At the r²SCAN level, WPt<sub>5</sub> intermetallic [P4/mmm] (lattice fixed to that of CrPt<sub>5</sub>) shows an average nearest-neighbor distance ⟨d<sub>NN</sub>⟩ of 2.741 Å and a mean distance between the tungsten site and the 12 closest atoms of 2.734 Å.
According to rVV10, ErSeBr [Pmmn] (lattice fixed to that of ErSeI) has an average nearest-neighbor distance ⟨d<sub>NN</sub>⟩ of 2.849 Å and a mean distance between the bromine site and the 2 closest atoms of 2.841 Å.
At the r²SCAN level, dititanium carbide [P-3m1] (lattice fixed to that of Zr<sub>2</sub>C) shows an average nearest-neighbor distance ⟨d<sub>NN</sub>⟩ of 2.214 Å and a mean distance between the titanium site and the 3 closest atoms of 2.214 Å.
At the r²SCAN level, δ-titanium dihydride (+2% strain along the [110] axis, no transverse cell relaxation) shows an average nearest-neighbor distance ⟨d<sub>NN</sub>⟩ of 1.916 Å, a minimum distance from Ti to its nearest neighbors of 1.916 Å and a distance from Ti to its farthest first-shell neighbor of 1.929 Å.
At the HSE06+D3 level, C<sub>6</sub>H<sub>10</sub>S<sub>2</sub> [P2<sub>1</sub>/c] (+1.5% (001) biaxial strain, out-of-plane dimension fixed) shows an average nearest-neighbor distance ⟨d<sub>NN</sub>⟩ of 1.169 Å, a minimum distance from C to its nearest neighbors of 1.082 Å and a distance from C to its farthest first-shell neighbor of 1.096 Å.
At the PBEsol level, Ga2NSb [P3m1] (+3% shear strain between [1-100] and [0001]) shows an average nearest-neighbor distance ⟨d<sub>NN</sub>⟩ of 2.154 Å, a minimum distance from N to its nearest neighbors of 1.949 Å and a distance from N to its farthest first-shell neighbor of 2.099 Å.
According to PBEsol, MnNi<sub>5</sub>Ag<sub>6</sub> intermetallic [Immm] (lattice fixed to that of MnNi<sub>5</sub>Zn<sub>6</sub>) has an average nearest-neighbor distance ⟨d<sub>NN</sub>⟩ of 2.487 Å and a mean distance between the silver site and the 12 closest atoms of 2.560 Å.
According to r²SCAN, CrB [Cmcm] (+4.5% shear strain between [001] and [100]) has an average nearest-neighbor distance ⟨d<sub>NN</sub>⟩ of 1.935 Å, a minimum distance from B to its nearest neighbors of 1.768 Å and a distance from B to its farthest first-shell neighbor of 1.768 Å.
According to HSE06, RbScS2 [P63/mmc] (on the lattice of CsScS2) has an average nearest-neighbor distance ⟨d<sub>NN</sub>⟩ of 2.833 Å and a mean distance between the rubidium site and the 6 closest atoms of 3.393 Å.
At the PBEsol level, barium manganese nickel arsenide (BaMnNiAs<sub>2</sub>) [I-4m2] (spiral order, spins rotating in 120° steps) shows an average nearest-neighbor distance ⟨d<sub>NN</sub>⟩ of 2.571 Å.
According to PBEsol, scandium copper oxide (ScCu<sub>2</sub>O<sub>4</sub>) [I4<sub>1</sub>/a] (lattice fixed to that of GdCu<sub>2</sub>O<sub>4</sub>) has an average nearest-neighbor distance ⟨d<sub>NN</sub>⟩ of 1.956 Å and a mean distance between the scandium site and the 8 closest atoms of 2.338 Å.
At the PBEsol level, CrAsSiO [Pmmn] (spiral order, spins rotating in 90° steps) shows an average nearest-neighbor distance ⟨d<sub>NN</sub>⟩ of 2.247 Å.
According to r²SCAN, molybdenum germanide (Mo<sub>5</sub>Ge<sub>3</sub>) [I4/mcm] (sheared by +1.5% between the [100] and [001] axes) has an average nearest-neighbor distance ⟨d<sub>NN</sub>⟩ of 2.556 Å, a minimum distance from Ge to its nearest neighbors of 2.479 Å and a distance from Ge to its farthest first-shell neighbor of 2.832 Å.
According to PBEsol, Pt<sub>5</sub>Cu<sub>2</sub>Al<sub>7</sub> intermetallic [Cmmm] (lattice fixed to that of Ni<sub>5</sub>Cu<sub>2</sub>Al<sub>7</sub>) has an average nearest-neighbor distance ⟨d<sub>NN</sub>⟩ of 2.464 Å and a mean distance between the platinum site and the 8 closest atoms of 2.512 Å.
At the HSE06 level, magnesium lead tin telluride (MgPbSnTe<sub>3</sub>) [P3m1] (+3% strain along the [0001] axis, no transverse cell relaxation) shows an average nearest-neighbor distance ⟨d<sub>NN</sub>⟩ of 3.113 Å, a minimum distance from Pb to its nearest neighbors of 3.213 Å and a distance from Pb to its farthest first-shell neighbor of 3.345 Å.
At the r²SCAN level, YZnSn intermetallic [P6<sub>3</sub>/mmc] (+1% (0001) biaxial strain, out-of-plane dimension fixed) shows an average nearest-neighbor distance ⟨d<sub>NN</sub>⟩ of 2.855 Å.
According to r²SCAN, rutile vanadium dioxide (sheared by +1.2% between the [110] and [001] axes) has an average nearest-neighbor distance ⟨d<sub>NN</sub>⟩ of 1.910 Å, a minimum distance from V to its nearest neighbors of 1.906 Å and a distance from V to its farthest first-shell neighbor of 1.929 Å.
At the r²SCAN level, strontium palladium hydride (Sr<sub>2</sub>PdH<sub>4</sub>) [I4/mmm] (lattice fixed to that of Ca<sub>2</sub>PdH<sub>4</sub>) shows an average nearest-neighbor distance ⟨d<sub>NN</sub>⟩ of 2.020 Å and a mean distance between the strontium site and the 8 closest atoms of 2.414 Å.
At the HSE06+D3 level, CTe2 [Pbcn] (+1.6% biaxial strain in the (001) plane, other dimensions held) shows an average nearest-neighbor distance ⟨d<sub>NN</sub>⟩ of 1.896 Å, a minimum distance from C to its nearest neighbors of 1.896 Å and a distance from C to its farthest first-shell neighbor of 1.896 Å.
According to r²SCAN, Ta3NbC4 [Fmm2] (on the lattice of NbW3C4) has an average nearest-neighbor distance ⟨d<sub>NN</sub>⟩ of 2.214 Å and a mean distance between the tantalum site and the 6 closest atoms of 2.216 Å.
According to PBEsol, copper metavanadate [P-1] has an average nearest-neighbor distance ⟨d<sub>NN</sub>⟩ of 1.735 Å.
According to r²SCAN, Ru<sub>2</sub>AgCu<sub>5</sub> intermetallic [P3m1] (lattice fixed to that of Ru<sub>2</sub>NiCu<sub>5</sub>) has an average nearest-neighbor distance ⟨d<sub>NN</sub>⟩ of 2.502 Å and a mean distance between the silver site and the 12 closest atoms of 2.664 Å.
At the PBEsol level, Ni4Si [P4/nmm] (on the lattice of Pt4Si) shows an average nearest-neighbor distance ⟨d<sub>NN</sub>⟩ of 2.525 Å and an average Ni-site bond length (first coordination sphere) of 2.628 Å.
At the HSE06 level, Ba3Sr2PbO6 [C2] (on the lattice of Ba3Sr2CaO6) shows an average nearest-neighbor distance ⟨d<sub>NN</sub>⟩ of 2.511 Å and a mean distance between the lead site and the 6 closest atoms of 2.677 Å.
At the r²SCAN level, ScAuAl intermetallic [P-62m] (lattice fixed to that of ScAuIn) shows an average nearest-neighbor distance ⟨d<sub>NN</sub>⟩ of 2.828 Å and a mean distance between the aluminum site and the 10 closest atoms of 3.038 Å.
At the PBEsol level, Co<sub>3</sub>AgAl<sub>3</sub> intermetallic [I4mm] (lattice fixed to that of Co<sub>3</sub>AgCu<sub>3</sub>) shows an average nearest-neighbor distance ⟨d<sub>NN</sub>⟩ of 2.430 Å and a mean distance between the aluminum site and the 12 closest atoms of 2.620 Å.
According to PBEsol, strontium actinium iron oxide (SrAcFeO<sub>4</sub>) [I4mm] (spiral order, spins rotating in 120° steps) has an average nearest-neighbor distance ⟨d<sub>NN</sub>⟩ of 2.152 Å.
According to r²SCAN, CaCuAsF [P4/nmm] (+1% uniaxial strain along [100], other dimensions held) has an average nearest-neighbor distance ⟨d<sub>NN</sub>⟩ of 2.386 Å, a minimum distance from Ca to its nearest neighbors of 2.319 Å and a distance from Ca to its farthest first-shell neighbor of 2.330 Å.
At the r²SCAN level, indium gallium aluminum phosphide (In<sub>2</sub>Ga<sub>3</sub>Al<sub>2</sub>P<sub>7</sub>) [R3m] (+1.5% strain along the [1-100] axis, no transverse cell relaxation) shows an average nearest-neighbor distance ⟨d<sub>NN</sub>⟩ of 2.390 Å, a minimum distance from Ga to its nearest neighbors of 2.356 Å and a distance from Ga to its farthest first-shell neighbor of 2.427 Å.
According to r²SCAN, La<sub>6</sub>CuAuAl<sub>6</sub>Si<sub>4</sub> [P-62m] (+4.5% (0001) biaxial strain, out-of-plane dimension fixed) has an average nearest-neighbor distance ⟨d<sub>NN</sub>⟩ of 2.925 Å, a minimum distance from Al to its nearest neighbors of 2.729 Å and a distance from Al to its farthest first-shell neighbor of 3.052 Å.
At the HSE06 level, lutetium copper oxide (LuCuO<sub>2</sub>) [R-3m] (-2.4% strain along the [1-100] axis, no transverse cell relaxation) shows an average nearest-neighbor distance ⟨d<sub>NN</sub>⟩ of 1.920 Å, a minimum distance from Cu to its nearest neighbors of 1.821 Å and a distance from Cu to its farthest first-shell neighbor of 1.821 Å.
According to HSE06, cadmium mercury zinc telluride (Cd<sub>3</sub>Hg<sub>2</sub>ZnTe<sub>6</sub>) [P3m1] (+2.4% (0001) biaxial strain, out-of-plane dimension fixed) has an average nearest-neighbor distance ⟨d<sub>NN</sub>⟩ of 2.839 Å, a minimum distance from Te to its nearest neighbors of 2.696 Å and a distance from Te to its farthest first-shell neighbor of 2.878 Å.